DFT results

## Eu2Zn2GeSn in P-6m2
r2SCAN results
remark: doubtful: it relaxed to a cell whose proportions differ from the given one's by over 8%
lowest ω_opt(Γ) (< 0 if imaginary): 31.35 cm⁻¹